Q: What does r²SCAN give for hexagonal B2C2Ta3 in P-6m2, #187 (rich: C)?
A: The surface energy of the most stable facet and termination in the C-rich limit is 2.87 J/m^2 and the work function of the most stable termination of the lowest-energy surface in the C-rich limit is 6.14 eV.

Q: What does r²SCAN give for hexagonal GaHg2Pt3 in P6/mmm, #191?
A: The density is 14.89 g/cm³, the signed distance to the hull of all other phases (positive above) is 11 meV per atom, the cohesive energy is 3.82 eV atom⁻¹ and the density of states at the Fermi level is 0.32 per eV per atom.

Task: estimate the r2SCAN+U result for santarosaite (copper metaborate).
Answer: shear modulus G 114 GPa and Young's modulus 286 GPa

Q: What does r2SCAN+rVV10 give for the (0001) surface of YIrW3Se12 in P312?
A: The ionisation potential from a semi-local functional is 5.69 eV and the semilocal EA is 4.76 eV.

Q: What does r²SCAN give for rhombohedral Ga3Ni2Sb in R3m, #160?
A: The enthalpy of formation is -0.3 eV atom⁻¹.

Q: What does r²SCAN give for Cu2W4O13 in Cc?
A: The bulk modulus is 63 GPa.

Q: What does r²SCAN give for the (10-10) surface of TaN in P63/mmc?
A: The surface formation energy is 2.5 J/m^2.

Q: What does r²SCAN give for the tetragonal FeNiPt2(212) surface in P4/mmm, #123?
A: The work function is 4.8 eV.

Q: What does r²SCAN give for triclinic Nb4O12SnSr in P-1, #2?
A: The enthalpy of formation is -2.8 eV atom⁻¹.

Q: What does r²SCAN give for cubic Ba2O6WZr in Fm-3m, #225?
A: The volume is 14 Å^3/atom.

Q: What does r²SCAN give for the trigonal thallium pyrovanadate(0001) surface in P-3m1, #164?
A: The surface formation energy is 0.2 J/m^2.

Q: What does r2SCAN+U give for monoclinic La2MoO6W in P2_1/c, #14?
A: The enthalpy of formation is -2.9 eV atom⁻¹.

Task: estimate the r2SCAN+rVV10 result for tetragonal Bi4SeY5 in I4/m, #87.
Answer: volume 30 Å^3/atom

Q: What does r²SCAN give for monoclinic Ir4MnW3 in P2/m, #10?
A: The enthalpy of formation is -0.3 eV atom⁻¹.

Q: What does the study of adsorption in HSE06+D4 (starting from r2SCAN's structures) give for the orthorhombic ReSi12W5(100) surface in Cmme, #67 (remark: on one of two sides that nearly tie)?
A: The hydrogen adsorption energy E_ads at the HSE06-D4 level is -0.74 eV, the chlorine adsorption energy E_ads at the HSE06-D4 level is -1.52 eV and the HSE06-D4 adsorption energy of H relative to that of Cl is 0.79 eV.

Task: estimate the r²SCAN result for orthorhombic rubidium disilicate in Ibam, #72.
Answer: enthalpy of formation -2.7 eV atom⁻¹
Measurements on Rb2Si2O5 (phase not stated) find a formation enthalpy of -564.7 kcal/mol (single crystal, 298 K).